First-principles data

[harmonic transition-state theory on optB88-vdW//rev-vdW-DF2] Ti(C₆H₆)₂* → Ti(C₆H₆)* + C₆H₆* on silicon-terminated C54-TiSi₂(111) with 7.7 preadsorbed CH₃/nm², 1.82 nm² cell (remark: the same calculation in rev-vdW-DF2 missed its lab check on clean surfaces' barriers; the surface itself rearranges; may be too fast, as any rise to the separated fragments isn't counted): decadic logarithm of the forward rate coefficient in s⁻¹ at 200 °C = -6.7, decadic logarithm of the forward rate coefficient in s⁻¹ at 300 °C = -3.3, decadic logarithm of the forward rate coefficient in s⁻¹ at 400 °C = -0.9, log₁₀ of the reaction probability per gas-surface collision at 300 °C, without blocking by the layer = -14.0
[HSE06 on r2SCAN geometries] Ga:CdS in the wurtzite (P6₃mc) structure at [Ga] = 5.5×10²⁰ cm⁻³, i.e. 2.78% of the Cd sites, periodic array of neutral dopants, at the undoped r2SCAN+rVV10 lattice, no spin-orbit coupling (remark: this method missed its lab check): conductivity effective mass along c (pristine host, rigid-band model, same electron density) = 0.338 m_e, conductivity effective mass perpendicular to c (pristine host, rigid-band model, same electron density) = 0.370 m_e
[ωB97M-V//ωB97X-D3(BJ)] the gas-phase protolysis Sn(CH3O)(CH3)3 + CH3OH → Sn(CH3O)2(CH3)2 + CH4: κ_Eck at 100 °C for the highest-lying TS = 2.5, κ_Eck at 200 °C for the highest-lying TS = 1.7, κ_Eck at 300 °C for the highest-lying TS = 1.4, κ_Eck at 400 °C for the highest-lying TS = 1.3
[DFT-HSE06] cubic diamond (C), mercury at a substitutional site (Hg_C), charge 0, spin 1, about C2v symmetry, nucleus: C with 4 C at 1.51 to 1.55 Å, 4.61 Å from the atom with the most spin, mean of 4 alike: ¹³C hyperfine tensor eigenvalue with the smallest absolute value = 7.49 MHz, intermediate-magnitude principal value of the ¹³C hyperfine tensor = 7.56 MHz, ¹³C hyperfine tensor eigenvalue with the largest absolute value = 11.2 MHz, core-polarization contribution to the ¹³C isotropic hyperfine coupling constant = -1.01 MHz
[HSE06 ΔSCF on r2SCAN geometries] amorphous indium gallium zinc oxide with an atomic ratio of In:Ga:Zn = 1:3:2, Zn atom (neighbours O at 1.91, 1.95, 1.97 and 2.12 Å; nearest metal Zn at 2.82 Å), defect-free, quenched sample 6 (remark: not checked against measurements; a learned potential made the glass): ΔBE(Zn 2p) relative to the Zn mean in the defect-free film = 0.21 eV
[r2SCAN on HSE06 geometries] periclase (MgO), nitrogen-nitrogen pair (N_O–N_O), charge -1, spin 1/2, about D2h symmetry, nucleus: O with 6 Mg at 2.08 to 2.14 Å, 3.02 Å from the atom with the most spin, mean of 8 alike (remark: in a test radical the isotropic part was over 25% off the all-electron value): isotropic ¹⁷O hyperfine constant A_iso = -0.71 MHz, anisotropic ¹⁷O hyperfine coupling constant b (A∥ = a + 2b) = -0.94 MHz
[CCSD(T)//ωB97X-D3(BJ)] ion-pair production in the gas phase (e + ZrCl₄(CO) → CO⁺ + ZrCl₄⁻ + e) (remark: not checked against measurements): thermochemical threshold at 0 K = 12.65 eV
[DFT-r2SCAN] 4H-SiC, beryllium-magnesium pair (Be_Si–Mg_Si), 4H polytype, charge -2, on the Si site with 4 C at 1.88 to 1.89 Å, atom: C with 1 Be at 1.77 Å, 2 Si at 1.84 to 1.85 Å and 1 Mg at 2.18 Å, 1.8 Å from the defect (remark: the ground state's spin is unsure): net Bader charge on C in the ground state = -2.29 e, C Bader charge variation ΔQ with respect to the perfect lattice = 0.44 e